Computed values

r2SCAN+D4 predicts that monoclinic Li5CuI3Br3 (Cm, monoclinic) has a ρ of 3.56 g/cm³. r2SCAN gives monoclinic Ti2O3(OH)2·2H2O (C2/m, monoclinic) a ρ of 2.66 g/cm³, a decomposition energy ΔE_d (compound minus competing phases) of 40 meV/atom and a crystal binding energy relative to isolated atoms of 4.80 eV per atom. When Ba2SiO4 (Pnma) is measured, the density is 5.4 g/cm³. r2SCAN gives beta-K2SO4-type dibarium silicate a ρ of 5.44 g/cm³, a decomposition energy ΔE_d (compound minus competing phases) of -76 meV/atom and a crystal binding energy relative to isolated atoms of 6.14 eV per atom. r2SCAN+rVV10 gives tetragonal GaNbTe (P4/nmm, tetragonal) a ρ of 8.24 g/cm³, a decomposition energy ΔE_d (compound minus competing phases) of 83 meV/atom, a crystal binding energy relative to isolated atoms of 4.49 eV per atom and a Fermi-level density of states of 0.44 per eV per atom. r2SCAN gives tetragonal IrSn2 (I4/mcm, tetragonal) a ρ of 11.98 g/cm³, a decomposition energy ΔE_d (compound minus competing phases) of 115 meV/atom, a crystal binding energy relative to isolated atoms of 4.73 eV per atom and a Fermi-level density of states of 0.31 per eV per atom. r2SCAN+rVV10 gives half-Heusler ScPdBi a ρ of 8.95 g/cm³ and a crystal binding energy relative to isolated atoms of 4.65 eV per atom. r2SCAN gives hexagonal HfBeAs (P63/mmc, hexagonal) a ρ of 9.88 g/cm³, a decomposition energy ΔE_d (compound minus competing phases) of 372 meV/atom, a crystal binding energy relative to isolated atoms of 4.76 eV per atom and a Fermi-level density of states of 0.53 per eV per atom. r2SCAN predicts that rhombohedral hafnium monohydride (HfH) (R-3m, rhombohedral) has a ρ of 11.86 g/cm³, a crystal binding energy relative to isolated atoms of 4.74 eV per atom and a Fermi-level density of states of 0.338 per eV per atom.